| compound | space group | system | functional | remark | formation energy [eV] |
|---|---|---|---|---|---|
| Al1 As4 In7 P4 | Pm, No. 6 | neutral V(In) center (site 5 of 7), 32 atoms per supercell, pure elements as reference | LDA | doubtful: it includes the strain energy of another functional's geometry | 3.76 |
| Rb₂O (rubidium oxide) | R-3m, No. 166 | neutral Hᵢ center, supercell of 24 atoms, under rubidium-rich conditions | LDA | doubtful: it includes the strain energy of another functional's geometry | -1.50 |
| C1 Si13 | Imm2, No. 44 | neutral C(Si) center (site 3 of 7), supercell of 28 atoms, under carbon-rich conditions | MACE-MPA-0 (machine-learned potential) | - | 1.88 |
| Al2 Ga1 P2 Sb1 | Cm, No. 8 | neutral Gaᵢ center, 54 atoms per supercell, pure elements as reference | HSE06 | doubtful: it includes the strain energy of another functional's geometry | 3.19 |